formula & space group & system & method & remark & result \\
\hline
InAl5As3P3 & P3m1 & -1% biaxial strain in the (0001) plane & GGA-PBEsol & - & calculated bandgap energy 0.44 eV \\
Hf$_{3}$TiTa$_{4}$Ge$_{4}$ & I4mm & - & LDA & - & calculated bandgap energy 0.00 eV \\
V$_{2}$Pd & Fd-3m & - & PET-OMat-S (machine-learned potential) & - & incompressibility 159 GPa \\
BaCu2S2 & I41/amd & -3% biaxial strain in the (001) plane & r²SCAN & - & lattice parameter a 6.204 Å; unit cell dimension c 12.45 Å; theoretical density 4.553 g/cm³; average nearest-neighbor distance ⟨d$_{NN}$⟩ 2.334 Å; shortest Cu–X distance (X in the first shell) 2.142 Å; distance from Cu to its farthest first-shell neighbor 2.142 Å \\
Sc2InAl3N6 & P-3m1 & - & PET-OMAD-S (machine-learned potential) & without LO-TO splitting & ω$_{max}$(Γ) 722 cm^-1 \\
ScTiP$_{2}$ & I4$_{1}$/amd & - & GGA-PBEsol & - & E$_{form}$ -1.35 eV per atom \\
WMoN & P4/nmm & - & r²SCAN & - & ρλ along the c-axis 29.40 10⁻¹⁶ Ω m² \\
CuHg$_{2}$AlS$_{4}$ & I-4 & - & GGA-PBEsol & doubtful: the gap is so narrow that the bands may be inverted & hole effective mass m$_{h}$* harmonically averaged over directions 0.144 mₑ \\